HSE run on MnNiS4, P substituting for S (next to 1 Mn and 2 Ni) in a sheet, 1 in 24 (remark: doubtful) finished: IP = 5.98 eV
HSEsol run on Ag2PdF4, (010) film, about 9 Å thick (on the ordered crystal's own axes) finished: IP = 7.19 eV
DFT-LDA run on Hf2SSe3, sheet finished: IP = 5.90 eV
GGA-PBEsol run on aluminium orthovanadate(001) surface (C2/m, no. 12), 12.1 Å slab finished: IP = 7.08 eV
r²SCAN run on HgSbTeI(010) surface (Cm, no. 8), 6.4 Å slab finished: IP = 5.21 eV
r²SCAN run on AcHO2 (P21/m), (100) surface, 13.0 Å film finished: IP = 4.62 eV
HISS+SOC run on In2Ga4As3Sb3 (P31m), (10-10) surface, 19.1 Å film finished: IP = 4.94 eV
HSE run on KAuTe2(100) surface (P4/mbm, no. 127), 4.0 Å slab finished: IP = 5.50 eV
r²SCAN run on Cs2NaTiBr6(110) surface (Fm-3m, no. 225), 11.5 Å slab finished: IP = 4.81 eV
HSE12s run on AuAsTe4(010) surface (C2/m, no. 12), 6.3 Å slab (remark: doubtful: this k-mesh is coarse for a metal) finished: IP = 5.19 eV
GGA-PBEsol run on Na2LiCoH6(11-20) surface (P-3m1, no. 164), 5.0 Å slab finished: IP = 4.04 eV
r²SCAN run on Ag2GeSSe2(100) surface (Cmc21, no. 36), 6.1 Å slab finished: IP = 5.69 eV
HSE run on K2SCl6 (C2/m), (110) surface, 11.1 Å film finished: IP = 6.78 eV
r²SCAN run on LiRaFeF6(11-20) surface (P312, no. 149), 10.6 Å slab finished: IP = 7.61 eV
GGA-PBEsol run on KAs (P212121), (001) surface, 17.3 Å film finished: IP = 2.04 eV
HSE run on K4CdBi2(11-20) surface (R-3m, no. 166), 12.2 Å slab finished: IP = 3.27 eV
DFT-LDA run on GaBP2(11-20) surface (P3m1, no. 156), 3.5 Å slab finished: IP = 5.72 eV
HSE06+D3 run on Hf2SnSe5Te (Cm), sheet, 2 layers (remark: doubtful) finished: IP = 5.84 eV
MS0 run on CsAsH(010) surface (C2/m, no. 12), 8.5 Å slab finished: IP = 2.59 eV
optB86b-vdW run on PbSnPo2(11-20) surface (R-3m, no. 166), 9.2 Å slab finished: IP = 4.56 eV
DFT-LDA run on RhSbS (P213), (001) surface, 9.0 Å film finished: IP = 5.09 eV
GGA-PBEsol run on ordered Na0.5Li0.5BeAs(11-20) surface (P-3m1, no. 164), 7.6 Å slab finished: IP = 4.52 eV
HISS run on CsNaPH(11-20) surface (P3m1, no. 156), 5.1 Å slab finished: IP = 2.38 eV
r²SCAN+D3(BJ) run on VSnS4 (Pmn21, no. 31), two-dimensional structure, 1 monolayer (remark: doubtful) finished: IP = 6.24 eV